Calculated properties

DFT (r2SCAN) run on Li2SnS3 (space group Cc) finished: lattice thermal conductivity along a at 300 K by the Boltzmann equation in r2SCAN = 5.50 W/(m K), lattice thermal conductivity along b at 300 K by the Boltzmann equation in r2SCAN = 4.98 W/(m K), lattice thermal conductivity along c at 300 K by the Boltzmann equation in r2SCAN = 8.08 W/(m K), free path beyond which half of the heat is carried at 300 K by the Boltzmann equation in r2SCAN = 84.7 nm, mean lattice thermal conductivity with one isotope of each element at 300 K by the Boltzmann equation in r2SCAN = 6.02 W/(m K), share of the heat-carrying phonons' scattering that is by four-phonon collisions at 300 K by the Boltzmann equation in r2SCAN = 12.4 %
DFT (r2SCAN) run on rhombohedral ZnBe₃Te₄ (space group R3m) finished: lattice thermal conductivity along a at 300 K by the Boltzmann equation in r2SCAN = 27.76 W/(m K), lattice thermal conductivity along b at 300 K by the Boltzmann equation in r2SCAN = 27.76 W/(m K), lattice thermal conductivity along c at 300 K by the Boltzmann equation in r2SCAN = 16.30 W/(m K), free path beyond which half of the heat is carried at 300 K by the Boltzmann equation in r2SCAN = 104.7 nm, mean lattice thermal conductivity with one isotope of each element at 300 K by the Boltzmann equation in r2SCAN = 28.06 W/(m K), share of the heat-carrying phonons' scattering that is by four-phonon collisions at 300 K by the Boltzmann equation in r2SCAN = 9.3 %
r²SCAN+rVV10 run on tetragonal CuHg₂GaSe₄ (space group I4̄2m) (remark: without scattering by electrons) finished: lattice thermal conductivity along a at 300 K by the Boltzmann equation in r2SCAN = 1.14 W/(m K), lattice thermal conductivity along b at 300 K by the Boltzmann equation in r2SCAN = 1.14 W/(m K), lattice thermal conductivity along c at 300 K by the Boltzmann equation in r2SCAN = 0.61 W/(m K), mean lattice thermal conductivity with one isotope of each element at 300 K by the Boltzmann equation in r2SCAN = 0.97 W/(m K), lattice thermal conductivity in its best direction at 300 K by the Boltzmann equation in r2SCAN = 1.14 W/(m K)
DFT (r2SCAN) run on Ag2InGaTe2Se2 (space group C2) finished: lattice thermal conductivity along a at 300 K by the Boltzmann equation in r2SCAN = 0.83 W/(m K), lattice thermal conductivity along b at 300 K by the Boltzmann equation in r2SCAN = 0.62 W/(m K), lattice thermal conductivity along c at 300 K by the Boltzmann equation in r2SCAN = 0.73 W/(m K), free path beyond which half of the heat is carried at 300 K by the Boltzmann equation in r2SCAN = 20.1 nm, mean lattice thermal conductivity with one isotope of each element at 300 K by the Boltzmann equation in r2SCAN = 0.73 W/(m K), share of the heat-carrying phonons' scattering that is by four-phonon collisions at 300 K by the Boltzmann equation in r2SCAN = 28.6 %
DFT (r2SCAN) run on monoclinic Cu₂HgSnSeS₃ (space group Cm) (remark: without scattering by electrons) finished: lattice thermal conductivity along a at 300 K by the Boltzmann equation in r2SCAN = 2.01 W/(m K), lattice thermal conductivity along b at 300 K by the Boltzmann equation in r2SCAN = 2.05 W/(m K), lattice thermal conductivity along c at 300 K by the Boltzmann equation in r2SCAN = 1.61 W/(m K), mean lattice thermal conductivity with one isotope of each element at 300 K by the Boltzmann equation in r2SCAN = 1.85 W/(m K), lattice thermal conductivity in its best direction at 300 K by the Boltzmann equation in r2SCAN = 2.05 W/(m K)
DFT (r2SCAN) run on beta-CaAlF₅ finished: lattice thermal conductivity along a at 300 K by the Boltzmann equation in r2SCAN = 2.18 W/(m K), lattice thermal conductivity along b at 300 K by the Boltzmann equation in r2SCAN = 2.52 W/(m K), lattice thermal conductivity along c at 300 K by the Boltzmann equation in r2SCAN = 3.52 W/(m K), free path beyond which half of the heat is carried at 300 K by the Boltzmann equation in r2SCAN = 5.2 nm, mean lattice thermal conductivity with one isotope of each element at 300 K by the Boltzmann equation in r2SCAN = 2.70 W/(m K), share of the heat-carrying phonons' scattering that is by four-phonon collisions at 300 K by the Boltzmann equation in r2SCAN = 19.6 %
r²SCAN+rVV10 run on tetragonal Cu₂InAlSe₄ (space group I4̄) finished: lattice thermal conductivity along a at 300 K by the Boltzmann equation in r2SCAN = 5.45 W/(m K), lattice thermal conductivity along b at 300 K by the Boltzmann equation in r2SCAN = 5.45 W/(m K), lattice thermal conductivity along c at 300 K by the Boltzmann equation in r2SCAN = 5.53 W/(m K), free path beyond which half of the heat is carried at 300 K by the Boltzmann equation in r2SCAN = 183.4 nm, mean lattice thermal conductivity with one isotope of each element at 300 K by the Boltzmann equation in r2SCAN = 5.51 W/(m K), share of the heat-carrying phonons' scattering that is by four-phonon collisions at 300 K by the Boltzmann equation in r2SCAN = 16.0 %
r²SCAN+rVV10 run on orthorhombic LiGaTeS (space group I2₁2₁2₁) finished: lattice thermal conductivity along a at 300 K by the Boltzmann equation in r2SCAN = 4.71 W/(m K), lattice thermal conductivity along b at 300 K by the Boltzmann equation in r2SCAN = 5.13 W/(m K), lattice thermal conductivity along c at 300 K by the Boltzmann equation in r2SCAN = 5.71 W/(m K), free path beyond which half of the heat is carried at 300 K by the Boltzmann equation in r2SCAN = 66.2 nm, mean lattice thermal conductivity with one isotope of each element at 300 K by the Boltzmann equation in r2SCAN = 5.31 W/(m K), share of the heat-carrying phonons' scattering that is by four-phonon collisions at 300 K by the Boltzmann equation in r2SCAN = 9.8 %
r²SCAN+rVV10 run on Mg4Te3S (space group Pmm2) finished: lattice thermal conductivity along a at 300 K by the Boltzmann equation in r2SCAN = 9.53 W/(m K), lattice thermal conductivity along b at 300 K by the Boltzmann equation in r2SCAN = 7.23 W/(m K), lattice thermal conductivity along c at 300 K by the Boltzmann equation in r2SCAN = 6.97 W/(m K), free path beyond which half of the heat is carried at 300 K by the Boltzmann equation in r2SCAN = 91.9 nm, mean lattice thermal conductivity with one isotope of each element at 300 K by the Boltzmann equation in r2SCAN = 8.26 W/(m K), share of the heat-carrying phonons' scattering that is by four-phonon collisions at 300 K by the Boltzmann equation in r2SCAN = 13.8 %
DFT (r2SCAN) run on orthorhombic YAlO₃ (space group Pnma) finished: lattice thermal conductivity along a at 300 K by the Boltzmann equation in r2SCAN = 9.79 W/(m K), lattice thermal conductivity along b at 300 K by the Boltzmann equation in r2SCAN = 12.25 W/(m K), lattice thermal conductivity along c at 300 K by the Boltzmann equation in r2SCAN = 11.89 W/(m K), free path beyond which half of the heat is carried at 300 K by the Boltzmann equation in r2SCAN = 79.8 nm, mean lattice thermal conductivity with one isotope of each element at 300 K by the Boltzmann equation in r2SCAN = 11.33 W/(m K), share of the heat-carrying phonons' scattering that is by four-phonon collisions at 300 K by the Boltzmann equation in r2SCAN = 3.2 % [experiment: thermal conductivity 11 W/(m K) (orthorhombic, single crystal, 300 K, undoped)]
DFT (r2SCAN) run on forsterite (Mg2SiO4) (space group Pnma) finished: lattice thermal conductivity along a at 300 K by the Boltzmann equation in r2SCAN = 6.54 W/(m K), lattice thermal conductivity along b at 300 K by the Boltzmann equation in r2SCAN = 12.09 W/(m K), lattice thermal conductivity along c at 300 K by the Boltzmann equation in r2SCAN = 13.97 W/(m K), free path beyond which half of the heat is carried at 300 K by the Boltzmann equation in r2SCAN = 30.0 nm, mean lattice thermal conductivity with one isotope of each element at 300 K by the Boltzmann equation in r2SCAN = 11.07 W/(m K), share of the heat-carrying phonons' scattering that is by four-phonon collisions at 300 K by the Boltzmann equation in r2SCAN = 4.0 % [experiment: thermal conductivity 3.35 W/(m K) (forsterite, 298 K, substrate ceramic)]
DFT (r2SCAN) run on monoclinic CuCdAlS₃ (space group Cm) finished: lattice thermal conductivity along a at 300 K by the Boltzmann equation in r2SCAN = 4.94 W/(m K), lattice thermal conductivity along b at 300 K by the Boltzmann equation in r2SCAN = 6.93 W/(m K), lattice thermal conductivity along c at 300 K by the Boltzmann equation in r2SCAN = 5.09 W/(m K), free path beyond which half of the heat is carried at 300 K by the Boltzmann equation in r2SCAN = 169.8 nm, mean lattice thermal conductivity with one isotope of each element at 300 K by the Boltzmann equation in r2SCAN = 5.80 W/(m K), share of the heat-carrying phonons' scattering that is by four-phonon collisions at 300 K by the Boltzmann equation in r2SCAN = 17.7 %